First-principles data

With r2SCAN+rVV10, we obtain for the magnesium zirconium telluride Mg2ZrTe4 in Cmmm a V/N of 29.1 Å³ per atom.
Calculations on CaCoSi in P4/nmm with r2SCAN+rVV10 yield a V/N of 18.7 Å³ per atom.